r2SCAN meta-GGA run on Ba2SmMgN3 (space group Pnma) finished: calculated density = 6.12 g/cm³, decomposition energy (negative if stable) = 110 meV atom⁻¹
r2SCAN meta-GGA run on ZrNbGe (space group I4/mmm) finished: calculated density = 7.63 g/cm³, decomposition energy (negative if stable) = -62 meV atom⁻¹, atomization energy per atom = 6.11 eV atom⁻¹, DOS(EF) = 0.45 per eV per atom
r2SCAN meta-GGA run on Ti7Mn8Sn5 (space group Cmcm) finished: calculated density = 6.56 g/cm³, decomposition energy (negative if stable) = 53 meV atom⁻¹, atomization energy per atom = 3.95 eV atom⁻¹, DOS(EF) = 0.68 per eV per atom
r²SCAN+rVV10 run on ruthenium trioxide (space group P21/c) finished: calculated density = 5.73 g/cm³, atomization energy per atom = 4.63 eV atom⁻¹, DOS(EF) = 0.438 per eV per atom
r2SCAN meta-GGA run on TiV3Ru8SnGe3 (space group Pm-3m) finished: calculated density = 10.08 g/cm³, decomposition energy (negative if stable) = 22 meV atom⁻¹, atomization energy per atom = 5.70 eV atom⁻¹, DOS(EF) = 0.48 per eV per atom
r2SCAN meta-GGA run on ZnWN2 (space group P3m1) finished: calculated density = 11.27 g/cm³, atomization energy per atom = 5.17 eV atom⁻¹
r²SCAN+rVV10 run on MnAlSiPS3 (space group P3m1) finished: calculated density = 2.81 g/cm³, decomposition energy (negative if stable) = 33 meV atom⁻¹, atomization energy per atom = 4.42 eV atom⁻¹
r²SCAN+rVV10 run on AgAuRu2Se5 (space group Pca21) finished: calculated density = 8.99 g/cm³, decomposition energy (negative if stable) = 83 meV atom⁻¹, atomization energy per atom = 4.08 eV atom⁻¹, DOS(EF) = 0.16 per eV per atom